{"formula": "Sr3GeO", "sg": "Pnma", "xc": "HSE06 with spin-orbit coupling where it matters, at 300 K", "hole density-of-states effective mass (HSE06) [m_0]": 0.38, "conduction-band DOS effective mass from HSE06 [m_0]": 0.28}
{"formula": "La3CuSnSe7", "sg": "P63", "xc": "r2SCAN+rVV10, calibrated", "tin-119 chemical isomer shift [mm/s]": 1.59}
{"formula": "Ti2IrGa3", "sg": "P63/mmc", "xc": "DFT-r2SCAN", "theoretical density [g/cm3]": 8.91, "energy relative to competing phases [meV/atom]": 19, "energy of cohesion [eV per atom]": 4.82, "total density of states (TDOS) at E_F [per eV per atom]": 0.45}
{"formula": "YZrPt6", "sg": "P4/mmm", "xc": "the bands' velocities (r2SCAN, with PBEsol's spin-orbit correction)", "ω_p (r2SCAN + SOC correction, if any) [eV]": 3.51}
{"formula": "Y3CoO6", "sg": "R-3", "case": "temperature: 300", "xc": "Boltzmann equation in r2SCAN", "average κ_L at room temperature (BTE, r2SCAN) [W m⁻¹ K⁻¹]": 11.63, "lattice thermal conductivity along the least conductive direction at room temperature (r2SCAN) [W m⁻¹ K⁻¹]": 9.26, "κ_ph anisotropy (most conductive over least conductive direction) at room temperature in r2SCAN": 1.38, "mean relative phonon linewidth at room temperature (r2SCAN) [%]": 1.2, "coherence fraction κ_C/(κ_P + κ_C) at room temperature from r2SCAN BTE calculations [%]": 3.29}
{"formula": "Ce3VO6", "sg": "R-3", "xc": "Boltzmann equation in r2SCAN", "remark": "without scattering by electrons or spins", "max-to-min anisotropy ratio of the phonon thermal conductivity at room temperature from r²SCAN BTE calculations": 1.34, "κ_lat along the lowest-conductivity axis (T = 300 K, BTE, r²SCAN) [W m⁻¹ K⁻¹]": 4.23, "r2SCAN direction-averaged lattice thermal conductivity κ_L at room temperature [W m⁻¹ K⁻¹]": 5.19}
{"formula": "chalcopyrite cadmium silicon arsenide", "xc": "DFT-r2SCAN", "net magnetization [μ_B/atom]": 0.00}
{"formula": "NaInS2", "sg": "R-3m", "xc": "Boltzmann equation in r2SCAN+rVV10", "coherence fraction κ_C/(κ_P + κ_C) at room temperature from r2SCAN BTE calculations [%]": 5.09, "max-to-min anisotropy ratio of the phonon thermal conductivity at room temperature from r²SCAN BTE calculations": 1.77, "κ_lat along the lowest-conductivity axis (T = 300 K, BTE, r²SCAN) [W m⁻¹ K⁻¹]": 2.14, "mean relative phonon linewidth at room temperature (BTE, r2SCAN) [%]": 3.17, "average κ_L at room temperature (BTE, r2SCAN) [W m⁻¹ K⁻¹]": 3.24}